Simulation summary

We ran ωB97M-V//r2SCAN+rVV10 on the reaction C3H7O* + H* → iPrOH at a full inhibitor layer of isopropanol (bound by iPrOH + OH* → C3H7O* + H2O; 3.6 per nm²) on a-Al2O3 with an OH site density of 7.2 sites/nm² (simulation cell cross-section 1.11 nm²) (remark: r2SCAN+rVV10 missed its lab check on layers' densities and losses; one patch of a glass that a learned potential made; the slab has a lower form) and found that its activation barrier is 0.83 eV, its reaction energy (to the adsorbed products) is 0.31 eV, its reaction energy (to the separated products) is 1.33 eV and its desorption energy of the gaseous product is 1.02 eV.